formula & space group & system & method & remark & result \\
\hline
CeSnO$_4$ & P4/mmm & - & GGA-PBEsol & - & CeO$_2$–SnO$_2$ mixing energy (Fm$\bar{3}$m endmembers as reference) 124.7 meV/atom \\
W$_2$GaC & P6$_3$/mmc & pressure: 1.5 GPa & revTPSS & - & density of states N(E) averaged over approximately E$_F$ ± 0.2 eV 0.543 states/eV per atom \\
YNbSe$_4$ & C2/c & under biaxial strain of +2% in the (010) plane, other dimensions fixed & HSE & - & computed minimum direct band gap 0.770 eV; elastic strain energy 9.863 meV/atom; mean in-plane stress (negative in compression) 3.063 GPa \\
Ti$_3$Sn & Pm$\bar{3}$m & uniaxially strained by -0.5% along [111] & rSCAN & doubtful & mean Fermi velocity ⟨v$_F$⟩ 1.896 10⁵ m/s \\